Simulation summary

## TaW2 intermetallic [Fmmm], (001) face, 6.8 Å thick film
PBE results
density of states within about 0.2 eV of the Fermi energy: 0.921 states/eV per atom

## Ba2N [R-3m]
PW91 results
density of states within about 0.2 eV of the Fermi energy: 0.656 states/eV per atom
Fermi-surface average of vF: 2.767 10⁵ m/s

## scandium copper silicide ScCuSi [P-62m], (10-10) face, 21.9 Å thick film
PBEsol results
density of states within about 0.2 eV of the Fermi energy: 0.268 states/eV per atom

## palladium sulfide Pd4S [P-421c]
PBEsol results
density of states within about 0.2 eV of the Fermi energy: 0.517 states/eV per atom

## (100) Ge2Si2TiW surface [C2], 4.2 Å thick film
LDA results
density of states within about 0.2 eV of the Fermi energy: 0.601 states/eV per atom

## YCo2Ge2 [I4/mmm], (100) surface, 7.8 Å film
r2SCAN results
density of states within about 0.2 eV of the Fermi energy: 0.765 states/eV per atom

## strontium nickel germanide SrNi2Ge2 [I4/mmm]
PBEsol results
density of states within about 0.2 eV of the Fermi energy: 0.642 states/eV per atom

## (111) face-centered cubic Ni surface, 5.9 Å thick film
PBE results
density of states within about 0.2 eV of the Fermi energy: 1.734 states/eV per atom
spin polarization P close to the Fermi level: -81.89 %
highest spin moment of any atom: 0.752 μ_B

## GeSe6Sn2 [C2/m]
rev-vdW-DF2 results
density of states within about 0.2 eV of the Fermi energy: 0.178 states/eV per atom

## niobium cobalt telluride NbCoTe2 [P21/c], two-dimensional (2D) nanosheet, 2 layers thick
r2SCAN results
density of states within about 0.2 eV of the Fermi energy: 0.693 states/eV per atom

## Ta2NbWMo2 intermetallic [Cmm2]
PBEsol results
density of states within about 0.2 eV of the Fermi energy: 0.659 states/eV per atom
isotropic shear modulus μ (Hill approximation): 82.85 GPa
Hill-averaged Young's modulus: 223.4 GPa
Poisson's ratio (Hill): 0.348
speed of sound (longitudinal, polycrystalline): 5.033 km s⁻¹
transverse sound velocity vt of the polycrystalline aggregate: 2.430 km s⁻¹

## FeCoNi intermetallic [P2/m], (001) face, 6.1 Å thick film
PBE results
density of states within about 0.2 eV of the Fermi energy: 1.126 states/eV per atom
spin polarization P close to the Fermi level: -72.75 %
highest spin moment of any atom: 2.848 μ_B

## Lu [P63/mmc], (0001) surface, 10.7 Å film
r²SCAN+SOC results
density of states within about 0.2 eV of the Fermi energy: 2.087 states/eV per atom

## Ru, (10-10)-oriented slab, ~9 Å thick
PBEsol results
density of states within about 0.2 eV of the Fermi energy: 1.237 states/eV per atom

## tin lead silicide Sn2Pb3Si3 [P3m1]
PBE results
remark: doubtful
density of states within about 0.2 eV of the Fermi energy: 0.330 states/eV per atom

## (110) δ′-NTi2 surface, 7.3 Å thick film
PBE results
density of states within about 0.2 eV of the Fermi energy: 0.881 states/eV per atom

## (001) Pt2Mo-type Ni2V surface, 7.4 Å thick film
LDA results
density of states within about 0.2 eV of the Fermi energy: 1.389 states/eV per atom

## (100) ordered Hf0.5Ti0.5N surface [P4/nmm], 7.8 Å thick film
PBE results
density of states within about 0.2 eV of the Fermi energy: 0.533 states/eV per atom

## (0001) hcp Pb surface [P63/mmc], 11.7 Å thick film
PBEsol results
density of states within about 0.2 eV of the Fermi energy: 0.522 states/eV per atom

## nickel silicide NiSi, (001)-oriented slab, around 8 angstroms thick, outermost silicon swapped out for aluminum
r2SCAN results
density of states within about 0.2 eV of the Fermi energy: 0.351 states/eV per atom

## (010) MnP-type PdSi surface [Pnma], 6.9 Å thick film
PBE results
density of states within about 0.2 eV of the Fermi energy: 0.357 states/eV per atom

## GeGaSbTe4 [R3m], sheet, 1 layer
rVV10 results
remark: doubtful
density of states within about 0.2 eV of the Fermi energy: 0.669 states/eV per atom

## (010) FeB-type HfSi surface, 5.7 Å thick film
PBE results
density of states within about 0.2 eV of the Fermi energy: 0.386 states/eV per atom

## platinum nickel silicide PtNiSi [I-4m2]
PBE results
density of states within about 0.2 eV of the Fermi energy: 0.516 states/eV per atom
Fermi-surface average of vF: 5.553 10⁵ m/s